DFT results

When the Fe–vacancy complex (Fe_Ga–v_Ga) in GaN (charge -3, spin 5/2, about C1 symmetry, nucleus: Ga with 4 N at 1.86 to 1.98 Å, 3.13 Å from the atom with the most spin) is calculated with HSE06, the CQ(⁶⁹Ga) is -26.2 MHz, the ηQ is 0.27, the Voronoi atomic spin population ρ is 0.021 electrons, the s-projected spin magnetization within the atom's PAW sphere is 0.005 electrons, the local p-channel spin population (PAW-sphere projection) is 0.009 electrons and the d-projected spin magnetization within the atom's PAW sphere is 0.008 electrons.